DFT results

formula, space group, functional, G_H [GPa], VRH Young's modulus [GPa], Poisson's ratio (Hill), polycrystalline longitudinal sound velocity [km s⁻¹], polycrystalline transverse sound velocity [km s⁻¹], Debye temperature from elastic wave velocities [K]
Zr3TaSi8, C222, PET-OMat-S (machine-learned potential), 96.53, 232.6, 0.205, 6.683, 4.072, 529.8